Calculated properties

Q: What does DFT (LDA) give for MoS₄Ta in P6̄m2 (+1.2% (0001) biaxial strain)?
A: The density of electronic states g(E) within roughly 0.2 eV on either side of the Fermi level is 0.402 states/eV per atom.

Q: What does BLYP give for Co3PdSi8 in Cmmm (on the lattice of Co3NiSi8)?
A: The density of electronic states g(E) within roughly 0.4 eV on either side of the Fermi level is 0.256 states/eV per atom.

Q: What does DFT-PBEsol give for GaAs in P63mc (on the lattice of InAs)?
A: The average distance from each atom to its closest neighbor is 2.634 Å and the mean bond length between the Ga site and its 4 nearest neighbours is 2.638 Å.

Q: What does vdW-DF give for LaAgZn in P-6m2?
A: The lowest optical-branch frequency at the BZ center (negative for an imaginary mode) is 99.49 cm^-1.

Task: estimate the DFT-PBEsol result for Hf₂Sb₂SeTe in P2₁/m (pressure: 3 GPa).
Answer: density of electronic states g(E) within roughly 0.4 eV on either side of the Fermi level 0.450 states/eV per atom

Q: What does PET-OMAD-S (machine-learned potential) give for PtInTl in F-43m?
A: The modulus of rigidity (Hill average) is 19.07 GPa, the VRH Young's modulus is 53.36 GPa, the elastic stiffness constant C11 is 114.3 GPa, the elastic stiffness constant C12 is 74.74 GPa, the elastic stiffness constant C44 is 18.62 GPa and the Poisson's ratio from the Hill-averaged bulk and shear moduli is 0.399.

Task: estimate the DFT-r2SCAN result for AgCu2Sb in F-43m (at 2 GPa).
Answer: lowest optical-branch frequency at the BZ center (negative for an imaginary mode) 42.17 cm^-1

Task: estimate the MACE-MPA-0 (machine-learned potential) result for Al₂LaO₆Yb in P3̄m1.
Answer: average volume per atom 12.9 Å^3/atom

Q: What does DFT-PBE give for Al₂CoCu in P4/mmm (pressure: 8 GPa) (remark: doubtful)?
A: The Fermi velocity averaged over the Fermi surface is 5.606 10⁵ m/s.

Task: estimate the WC result for AgCuNiSn in F4̄3m.
Answer: average volume per atom 14.9 Å^3/atom

Q: What does DFT-PBE give for B2 CoFe in Pm3̄m?
A: The calculated density is 8.308 g/cc, the average distance from each atom to its closest neighbor is 2.461 Å, the lattice parameter a is 2.841 Å and the mean bond length between the Fe site and its 8 nearest neighbours is 2.461 Å.
Experiment gives it a density of 8.2 g/cm³ (wairauite) and a = 2.857 Å (CsCl type).

Task: estimate the DFT-PBE result for Sn2CdSeTe2 in P21/m.
Answer: formation energy per atom -0.33 eV per atom